First-principles data

At the vdW-DF-cx level, the (010) surface of TiSiO4 in Cmmm (6.3 Å film) shows an electron affinity of 6.33 eV.

In experiments on bulk Si (Fd-3m), the smallest direct gap is 3.4 eV (300 K). At the SCAN level, the (110) face of diamond cubic Si in Fd-3m (13.6 Å layer with hydrogen surface passivation) shows a theoretical smallest direct gap of 1.201 eV.

At the DFT-PBEsol level, the (100) surface of In3PAsSb in Imm2 (10.9 Å film) shows a surface energy of 0.52 J/m2.

According to DFT-PBEsol, the (110) surface of VTaC2 in P4/mmm (8.7 Å film) (remark: doubtful: it includes the strain energy of another functional's geometry) has a surface energy of 1.63 J/m2.

According to DFT-r2SCAN, neutral V<sub>In</sub> in Ga<sub>2</sub>InP<sub>3</sub> in I-4m2 (30-atom cell, chemical potentials of the pure elements) has a formation energy of 4.18 eV.

According to DFT-r2SCAN, the (010) face of VNbO<sub>5</sub> in Cm (5.6 Å thick film) has a mean distance to the nearest neighbour of 1.741 Å, a distance between the film's outermost nuclei of 4.992 Å and a shortest distance between two atoms of 1.605 Å.

At the DFT-PBEsol level, the (10-10) face of Ti<sub>2</sub>HfN<sub>3</sub> in P-3m1 (5.3 Å thick film) shows a surface energy of 3.00 J/m2.

At the RPBE level, Sr substituting for K in KBi2 in I41/amd (under +3.6% of biaxial strain in the (001) plane, 1 in 8) (remark: doubtful: it includes the strain energy of another functional's geometry) shows a substitution energy of -0.38 eV.

At the DFT (LDA) level, the (001) face of LaSbTe in P4/nmm (9.4 Å thick film) shows a theoretical band gap of 0.00 eV.

According to DFT (LDA), C<sub>N</sub> (next to 6 Sc) in AlSc<sub>5</sub>N<sub>6</sub> in C2/m (on 1 of 12 sublattice sites) (remark: doubtful: it includes the strain energy of another functional's geometry) has a substitution energy of 4.76 eV.

According to RPBE, the (10-11) surface of ilmenite-type MgGeO3 in R-3 (8.2 Å film) has a surface energy of 1.33 J/m2.

At the DFT-PBEsol level, HgCdTe<sub>2</sub> in P3m1 shows a volume of 34.2 Å³/atom.